Calculated properties

Y2Rh5InGa2 [P4/mbm]
functional: r²SCAN
ε2^inter(0.5 eV): 40
ε2^inter(0.75 eV): 24
ε2^inter(1 eV): 33
ε2^inter(1.25 eV): 29
ε2^inter(1.5 eV): 28
ε2^inter(2 eV): 19

Y2RhPd [Fm-3m]
functional: r²SCAN
ε2^inter(3 eV): 8.2
ε2^inter(5 eV): 10